Calculated properties

amorphous HfO2 with 6.7 OH per nm², reaction HfCl4 → HfCl3* + Cl* at a full inhibitor layer of methanethiol (bound by MeSH + OH* → CH3S* + H2O; 3.3 per nm²), less one molecule per cell,, 1.19 nm² cell, gas at 10 Pa | transition-state theory on optB88-vdW//r²SCAN+rVV10 (remark: not checked against measurements; one patch of a glass that a learned potential made; the product can fall back, so it assumes a further step that takes 1 s; with estimated vibrations) | log10 of the net rate per site in s⁻¹ at 150 °C, ignoring competing reactions: -3.3 | log10 of the net rate per site in s⁻¹ at 250 °C, ignoring competing reactions: -2.6 | log10 of the net rate per site in s⁻¹ at 350 °C, ignoring competing reactions: -3.3
a-SiO<sub>2</sub> with an OH site density of 4.1 sites/nm², reaction O-[C3H9Si]* + AlH3(NMe3) → O-AlH2(NMe3)* + [C3H9Si]H (AlH3(NMe3) = trihydrido(trimethylamine)aluminium) at a full inhibitor layer of (dimethylamino)trimethylsilane (bound by SiMe3(NMe2) + H* → SiC3H9* + C2H7N; 2.8 per nm²), less one molecule per cell,, surface cell area 1.45 nm², p = 10 Pa | transition-state theory on optB88-vdW//r²SCAN+rVV10 (remark: not checked against measurements; from a constrained structure, not a true saddle; one patch of a glass that a learned potential made; the slab has a lower form; with estimated vibrations) | log10 of the net rate per site in s⁻¹ at 150 °C, ignoring competing reactions: -5.2 | log10 of the net rate per site in s⁻¹ at 250 °C, ignoring competing reactions: -4.4 | log10 of the net rate per site in s⁻¹ at 350 °C, ignoring competing reactions: -3.8
TiN(111), with a full layer of O in the places of the next N, and H on one O in three, carrying the product of Ru(chd)(CO)3 → Ru(chd)(CO)2* + CO, reaction Ru(chd)(CO)2* + H2 → RuH(chd)(CO)2* + H* (with that H on an atom that held the fragment), surface cell area 0.93 nm², p = 10 Pa | transition-state theory on r²SCAN+rVV10 (remark: not checked against measurements; other bonds change too; the product can fall back, so it assumes a further step that takes 1 s; with estimated vibrations) | log10 of the net rate per site in s⁻¹ at 150 °C, ignoring competing reactions: -16.1 | log10 of the net rate per site in s⁻¹ at 250 °C, ignoring competing reactions: -15.1 | log10 of the net rate per site in s⁻¹ at 350 °C, ignoring competing reactions: -14.4 | log10 of the net rate per site in s⁻¹ at 450 °C, ignoring competing reactions: -13.9
bare (110) face of tungsten, reaction [C6H5N]H* + Mo(NMe2)4 → [C6H5N]Mo(NMe2)3* + HNMe2 (Mo(NMe2)4 = tetrakis(dimethylamido)molybdenum) at a full inhibitor layer of aniline (bound by aniline → C6H6N* + ½ H2; 2.7 per nm²), surface cell area 1.48 nm², p = 10 Pa | transition-state theory on rev-vdW-DF2//r²SCAN+rVV10 (remark: not checked against measurements; with estimated vibrations) | log10 of the net rate per site in s⁻¹ at 150 °C, ignoring competing reactions: -14.8 | log10 of the net rate per site in s⁻¹ at 250 °C, ignoring competing reactions: -13.1 | log10 of the net rate per site in s⁻¹ at 350 °C, ignoring competing reactions: -12.0